First-principles data

| Crystal | Symmetry | Method | Remark | Hole mass (harmonic mean over directions) [m_e] |
|---|---|---|---|---|
| KCaZrNbO6 | F-43m | PBEsol | doubtful | 1.374 |
| orthorhombic Al3InSb2As2 | Pmm2 | PBE | - | 0.137 |